Crystal, Space group, Method, Formation energy per atom [eV atom⁻¹], observed
Mo₄Ta, "Fmmm, orthorhombic", SevenNet-l3i5 (machine-learned potential), -0.08, -
α-PbO, -, rev-vdW-DF2, -1.24, "formation enthalpy = -217.3 kJ/mol (litharge, 298 K)"